DFT results

formula, symmetry, method, formation enthalpy [eV per atom], lab value
CuGePS, "Pca2_1, orthorhombic", r2SCAN+rVV10, -0.28, -
intermetallic In6Pb, "R-3, rhombohedral", r2SCAN meta-GGA, 0.01, -
Cu2InAlS4, I-4, HSE06 hybrid DFT, -0.81, -
franklinite (ZnFe2O4), -, r2SCAN+U, -1.71, formation enthalpy -1169.4 kJ/mol
Mg6SeS5, "C2/m, monoclinic", HSE06 hybrid DFT, -1.55, -
Sc6CP2, "P2_1/c, monoclinic", r2SCAN meta-GGA, -0.99, -
intermetallic La2PtCu3, "Imm2, orthorhombic", r2SCAN meta-GGA, -0.51, -
CaBi2Se4, R-3m, r2SCAN meta-GGA, -0.95, -
Mn5Si3-type Y5Si3, -, r2SCAN meta-GGA, -0.79, -
ordered Hg0.5Cd0.5Te, "R3m, rhombohedral", vdW-DF3-opt2, -0.22, -
silver magnesium gallium telluride (AgMg2GaTe4), "I-42m, tetragonal", r2SCAN+rVV10, -0.65, -
lanthanum zinc oxide (La3ZnO), "Cmcm, orthorhombic", r2SCAN meta-GGA, -1.33, -